In4AlNP4 (No. 160), constrained to the Ga4AlNP4 lattice
functional: r2SCAN+rVV10
remark: doubtful: the gap is so narrow that the bands may be crossed or inverted
computed band-gap energy: 0.10 eV

ScInSiGeO7 (No. 1), +2.4% biaxial strain parallel to (001)
functional: PBE
computed band-gap energy: 3.20 eV

KLaSn2O6 (No. 121), -0.75% biaxial strain parallel to (001)
functional: r2SCAN
computed band-gap energy: 2.47 eV

ordered Sn0.25Ge0.25Si0.5O2 (No. 1), uniaxially strained by +1.5% along [001], zero transverse strain
functional: HSE06@PBE
computed band-gap energy: 5.25 eV

Ba2SrIrO6 (No. 225)
functional: AM05
remark: not the ground state
computed band-gap energy: 0.00 eV

ordered CoPdSi0.5Ge0.5 (No. 156)
functional: PBE
computed band-gap energy: 0.00 eV

PbZrO2Se (No. 123), at p = 10 GPa
functional: TPSS
computed band-gap energy: 0.90 eV

GaIn2BN4 (Pm)
functional: PBE
computed band-gap energy: 0.76 eV